First-principles data

We ran B3LYP-D4/C-PCM with no outer waters on HfF(OH)(H2O)5²⁺ (aq) (distorted pentagonal bipyramidal, singlet) and found that its length of the Hf–F bond is 1.983 Å, its Hf–OH bond length is 1.958 Å, its min. Hf–water bond length is 2.231 Å and its longest Hf–OH2 bond length is 2.293 Å.